DFT results

Within r2SCAN, the H interstitial in TaGeAs in P4/nmm, No. 129 is found to have a binding energy of one added H atom of -1.38 eV, a volume that one added H atom takes up of 6.7 Å³ and a change of the cell's net moment with one H atom added of 0.00 μB.